Q: What does rev-vdW-DF2//r²SCAN+rVV10 give for the reaction O-[C3H9Si]* + Cu(dmap)2 → O-Cu(dmap)* + [C3H9Si]dmap (Cu(dmap)2 = bis(1-dimethylamino-2-propoxo)copper) at a full inhibitor layer of (dimethylamino)trimethylsilane (bound by SiMe3(NMe2) + H* → SiC3H9* + C2H7N; 2.8 per nm²) on amorphous SiO2 with 4.1×10¹⁴ OH/cm² (lateral cell area: 1.45 nm²) (remark: not checked against measurements; an unconfirmed saddle; one patch of a glass that a learned potential made; the slab has a lower form)?
A: The apparent barrier (transition state vs. separated reactants) is 1.90 eV.

Q: What does optB88-vdW//r²SCAN+rVV10 give for bis(ethylcyclopentadienyl)ruthenium adsorbed on a full inhibitor layer of (dimethylamino)dimethyl(octyl)silane (bound by SiMe2(nOct)(NMe2) → SiC12H28N* + ½ H2; 1.9 per nm²) on bare Ru(0001) slab (lateral cell area: 1.57 nm²) (remark: not checked against measurements; the inhibitors move aside, over an unknown barrier)?
A: The ΔE_ads for the molecularly adsorbed state (negative = stable) is -1.36 eV.

Task: estimate the transition-state theory on HSE06-D3(BJ)//r²SCAN+rVV10 result for the reaction Si-H* + Ru(tmm)(CO)3 → Si-Ru(CO)3(tmm·H)* (Ru(tmm)(CO)3 = tricarbonyl(trimethylenemethane)ruthenium) on H-terminated Si(100)-(2×1), one H per surface dimer atom (1.18 nm² periodic slab, gas held at 10 Pa) (remark: r2SCAN+rVV10 missed its lab check on sticking probabilities; from a constrained structure, not a true saddle; with estimated vibrations).
Answer: log10 of the net rate per site in s⁻¹ at 450 °C, ignoring competing reactions -6.9

Task: estimate the rev-vdW-DF2//r²SCAN+rVV10 result for trichloro(cyclopentadienyl)hafnium adsorbed on a full inhibitor layer of acetic acid (bound by AcOH + OH* → C2H3O2* + H2O; 6.7 per nm²) on amorphous HfO2 with 6.7 OH per nm² (1.19 nm² cell) (remark: not checked against measurements; one patch of a glass that a learned potential made).
Answer: ΔE_ads for the molecularly adsorbed state (negative = stable) -0.96 eV

Task: estimate the optB88-vdW//r²SCAN+rVV10 result for the reaction Hf(NMe2)4 → C8H23HfN4* + H* (by C-H scission; Hf(NMe2)4 = tetrakis(dimethylamido)hafnium) at a full inhibitor layer of (3-aminopropyl)triethoxysilane (bound by APTES → SiC7H18NO2* + C2H5O*; 1.3 per nm²) on bare W(110) slab (lateral cell area: 1.48 nm²) (remark: not checked against measurements; a product has no bond to the surface, and might desorb; the reference layer relaxed to a lower form).
Answer: energy change of reaction from isolated reactants to adsorbed products 0.09 eV

Task: estimate the HSE06-D3(BJ)//r²SCAN+rVV10 result for the reaction WOCl4 → WOCl3* + Cl* at a full inhibitor layer of aniline (bound by aniline + OH* → C6H6N* + H2O; 4.5 per nm²) on amorphous Al2O3 with 7.2×10¹⁴ OH/cm² (lateral cell area: 1.11 nm²) (remark: not checked against measurements; from a constrained structure, not a true saddle; one patch of a glass that a learned potential made; the slab has a lower form).
Answer: apparent barrier (transition state vs. separated reactants) 3.54 eV and ΔE_TS = E_TS(with inhibitor) − E_TS(without inhibitor), best site on each surface 4.89 eV

Task: estimate the rev-vdW-DF2//r²SCAN+rVV10 result for H2 adsorbed on a full inhibitor layer of trichloro(propyl)silane (bound by Si(nPr)Cl3 → SiC3H7Cl2* + Cl*; 1.7 per nm²) on bare TiN(100) (1.78 nm² cell) (remark: r2SCAN+rVV10 missed its lab check on layers' densities and losses).
Answer: ΔE_ads for the molecularly adsorbed state (negative = stable) -0.27 eV

Q: What does r²SCAN+rVV10 give for the reaction [C4H9S]* + Ta(NtBu)(NMe2)3 → NMe2* + [C4H9S]Ta(NtBu)(NMe2)2* (Ta(NtBu)(NMe2)3 = (tert-butylimido)tris(dimethylamido)tantalum) at a full inhibitor layer of butanethiol (bound by BuSH → C4H9S* + ½ H2; 6.1 per nm²), less one molecule per cell, on bare Cu(111) slab (lateral cell area: 1.48 nm²) (remark: not checked against measurements; a product has no bond to the surface, and might desorb; a surface atom is drawn up, over an unknown barrier)?
A: The energy change of reaction from isolated reactants to adsorbed products is 2.02 eV and the ΔE_r for non-interacting reactants going to non-interacting products is 4.20 eV.